Simulation summary

compound  symmetry  system  method  remark  specific surface energy [J/m²]
ordered Hf2.5Zr1.5N (001)  C2/m  -  r2SCAN  -  2.12
NaGaCl4 (110)  P2_12_12_1  -  r2SCAN+rVV10  perhaps lowered by a distortion  0.21
Gd3Pd4Si4  Immm  (411) surface  r2SCAN+rVV10  -  1.60
CsMo3Te3 (21-30)  P6_3/m  -  r2SCAN+rVV10  -  0.32